Simulation summary

Σ19 (331) twin boundary in B20 CoSi by PBEsol + Landauer transport (remark: the same calculation in r2SCAN missed its lab check on pure metals' clean boundaries; sensitive to the cell, as the crystal has few channels; may not be converged; its magnetic state is unsure) -> RA_↑ 50.9 fΩ m², spin-down RA product 50.9 fΩ m²
gaseous SbH(NEtMe)2, name: bis(ethylmethylamido)hydridoantimony by B2GP-PLYP-D3(BJ)//ωB97X-D3(BJ) (remark: not checked against measurements) -> IP_vert 7.46 eV, adiabatic IE 7.09 eV
amorphous In-Ga oxide (In:Ga = 3:1), O atom (neighbours In at 2.14 Å (which has 4 O), In at 2.15 Å (5 O), In at 2.29 Å (5 O), In at 2.37 Å (6 O)), defect-free, quenched sample 6, 1 eV broadening, energy scale calibrated to ZnO's measured peak by LAK with a full core hole on r2SCAN geometries (remark: not checked against measurements; a learned potential made the glass) -> cross section at the 1st of 3 maxima in the O K-edge NEXAFS spectrum 1.50 Mb, σ<sub>peak</sub> (O K-edge, 2nd of 3 peaks) 0.62 Mb, σ<sub>abs</sub> at the 3rd of 3 O K-edge peaks 0.49 Mb
initially bare Rh(111), after adsorbing 8.0 N per nm², 0.75 nm² cell by r2SCAN+rVV10 (remark: from a provisional projection; r2SCAN+rVV10's magnetism here may be an artefact) -> pre-modification mean ICOHP of the Rh-Rh back bonds that survive, at surface Rh that becomes bonded to 1 added N -1.27 eV, back-bond strength as mean ICOHP after modification, intact Rh–Rh bonds of surface Rh bonded to 1 added N -1.10 eV
amorphous In-Ga-Zn oxide (In:Ga:Zn = 1:3:2), O atom (of a hydroxyl; neighbours Zn at 2.03 Å (which has 4 O), In at 2.22 Å (5 O), Ga at 2.27 Å (5 O); H at 0.975 Å; 0.98 Å from the defect) at interstitial H (charge +1; as a hydroxyl; nearest metals Zn at 2.2 Å, Zn at 2.4 Å, In at 2.6 Å, Zn at 2.6 Å and Ga at 2.9 Å) by HSE06 on r2SCAN geometries (remark: such values missed their lab check; a learned potential made the glass) -> NQCC C_Q for ¹⁷O -5.88 MHz, η (EFG) 0.35
amorphous InGaZnO<sub>4</sub> cooled from the melt at 3 K/ps, Zn atom (with a share of the trapped electrons; neighbours O at 2.01, 2.07 and 2.07 Å; nearest metal Ga at 2.40 Å; 1.41 Å from the defect) at an O vacancy with one H 3.6 Å away (charge -1; as H on metal; the missing O was bonded to 2 In and 1 Zn; the metals nearest to the vacant site are Zn at 1.4 Å, Ga at 1.5 Å, In at 2.4 Å, Zn at 2.9 Å and Zn at 3.5 Å) by DFT (r2SCAN) (remark: not checked against measurements; a learned potential made the glass; metals trap two of the electrons, and in HSE06 such forms are almost never as stable as charge +1; without the cell's charged background, about 0.2 eV higher per unit of positive charge; with the core hole its sign may differ) -> Zn 1s XPS binding energy shift (initial-state approximation) referenced to the mean of all Zn sites in the defect-free film 0.53 eV, change in the atom's initial-state Zn 1s binding energy on introducing the defect 0.44 eV
C vacancy near the interface of nitridated SiO<sub>2</sub> with the polar faces of 4H-SiC, 6.4 Å into the 4H-SiC from interface 1, the Si face, (0001), of 4H-SiC against nitrided SiO2, at a site bonded to 4 Si by hybrid DFT (HSE06) (remark: one site in one model; this method missed its lab check; includes rebonding) -> optical transition level for charge -1 → -2 above E<sub>V</sub> of 4H-SiC 3.58 eV, relaxation energy after the vertical transition from charge -1 to -2 0.72 eV, optical transition level for charge -2 → -1 above E<sub>V</sub> of 4H-SiC 2.16 eV, relaxation energy after the vertical transition from charge -2 to -1 0.70 eV, configuration coordinate displacement ΔQ for the -1/-2 transition 3.1 amu^½ Å
product complex of the gas-phase ligand exchange Rh(hfac)(CO)2 + SiH(CH3)3 → RhH(CO)2 + Si(CH3)3(OC(CF3)(CHC(CF3)(O))), singlet; hfac: hexafluoroacetylacetonate by PBE0-D3(BJ)//ωB97X-D3(BJ) (remark: not checked against measurements) -> enthalpy relative to the separated reactants at 298 K 24.0 kJ mol⁻¹
gaseous GeMe3(NC4H8), name: trimethyl(pyrrolidino)germane by binary-encounter-Bethe (BEB) theory on G0W0 levels//ωB97X-D3(BJ) (remark: not checked against measurements) -> rate coefficient for ionization by electron impact (Maxwell–Boltzmann distribution, k_BT_e = 2 eV) 7.6e-16 m³/s, rate coefficient for ionization by electron impact (Maxwell–Boltzmann distribution, k_BT_e = 3 eV) 5.8e-15 m³/s, rate coefficient for ionization by electron impact (Maxwell–Boltzmann distribution, k_BT_e = 5 eV) 3.7e-14 m³/s, rate coefficient for ionization by electron impact (Maxwell–Boltzmann distribution, k_BT_e = 10 eV) 1.9e-13 m³/s
wurtzite AlN (P63mc), Zn on Al's site next to interstitial H, charge -1, spin 1/2, about Cs symmetry, nucleus: N with 4 Al at 1.87 to 1.92 Å and 1 H at 2.14 Å, 2.14 Å from the atom with the most spin by hybrid DFT (HSE06) (remark: this charge is never the stable one) -> ¹⁴N principal hyperfine coupling constant (smallest in magnitude) 8.84 MHz, principal component of A(¹⁴N) with the second-largest magnitude 8.84 MHz, largest-magnitude principal value of the ¹⁴N hyperfine tensor 17.9 MHz, core-polarization contribution to the ¹⁴N isotropic hyperfine coupling constant -2.63 MHz
V_O defect in the interface region of GeO<sub>2</sub> on Ge(001), a-GeO<sub>2</sub> side, 0.9 Å from interface 2, site with 2 Ge nearest neighbors by hybrid DFT (HSE06) (remark: one site in one model) -> net magnetic moment (spin only) in charge state -1 1 Bohr magnetons, nearest Ge–Ge spacing across the vacancy for q = -1 4.18 Å, peak single-atom spin from Hirshfeld population analysis, on Ge, in the -1 charge state 0.45 Bohr magnetons
monoclinic HfO<sub>2</sub>(010) film with Mo(110) top and bottom electrodes and 5.6 × 10¹⁴ cm⁻² of extra oxygen, added O atom (bonded to 1 Hf at 1.98 Å and 2 Mo at 2.00 to 2.06 Å; 1.5 Å outside the electrode's outer plane) at interstitial O (1.5 Å outside the electrode's outer plane) in a stack by DFT (r2SCAN) (remark: one small model of the interface) -> q<sub>Bader</sub>(O) in the ground state -1.20 e
dissociation of adsorbed CH<sub>3</sub>C(CH<sub>2</sub>)CH<sub>3</sub> into adsorbed CH<sub>3</sub>C(CH)CH<sub>3</sub> and H on Ni(111) by RPBE//rev-vdW-DF2 -> transition-state energy relative to the gas-phase reactant 0.83 eV
amorphous In-Ga-Zn oxide (In:Ga:Zn = 2:1:3), O atom (bonded to 2 Ga and 1 Zn; 3.57 Å from the defect) at interstitial H (charge -1; as a hydroxyl; nearest metals Zn at 2.4 Å, Ga at 2.5 Å, Ga at 2.5 Å, Ga at 2.6 Å and Zn at 3.3 Å) by HSE06 on r2SCAN geometries (remark: such values missed their lab check; a learned potential made the glass; metals trap two of the electrons, and in HSE06 such forms are almost never as stable as charge +1; includes a lasting rearrangement of the glass) -> NQCC C_Q for ¹⁷O 4.52 MHz
diffusion of the pair of substitutional Mg and a vacancy on Si sites along the (211) twin boundary in C11b MoSi2 by DFT (r2SCAN) (remark: not checked against measurements; may be too low, as the bulk's cell is small) -> segregation energy relative to the same defect in bulk MoSi<sub>2</sub> (negative = favourable) -2.79 eV
hydroxylated monoclinic HfO<sub>2</sub> (-111) facet with 2.3 terminal OH and 2.3 μ-OH groups per nm², N atom (in C9H16HfN2; bonded to 2 C and Hf, and to Hf of the surface; N-C 1.48 Å, N-Hf 2.23 Å, N-surface Hf 2.44 Å) of the adsorbed product of the step O-Hf(C5H5)(NMe2)2* + O → O-Hf(C5H5)(NMe2)(NMeCH2)* + OH (earlier: HfCp(NMe2)3 binds at O-H and loses NMe2 as HNMe2), areal coverage of 0.76 per square nanometer by r2SCAN on r2SCAN+rVV10 geometries (remark: the product may have lower forms) -> ground-state q<sub>Bader</sub>(N) -1.29 e, Q<sub>Bader</sub> of N (final state, incl. core-hole charge) -1.21 e, adsorbate's uptake of Bader electrons in response to core ionisation (overstates the charge transfer) 0.21